First-principles data

r2SCAN+rVV10 run on Ge₂H₇I₆NO in R3, no. 146 finished: shear modulus G = 5 GPa, modulus of elasticity = 12 GPa
r2SCAN meta-GGA run on Cs₂S₂₁Sc₁₈ in P6̄2m, no. 189 finished: E_form = -2.09 eV atom⁻¹